{"formula": "HfTi2Pt4Sb4", "sg": "I-42m", "xc": "r2SCAN meta-GGA", "remark": "without LO-TO splitting", "top optical phonon [cm⁻¹]": 264}
{"formula": "ScRhNiLi", "sg": "F-43m", "xc": "PET-OMat-S (machine-learned potential)", "remark": "without LO-TO splitting", "top optical phonon [cm⁻¹]": 405}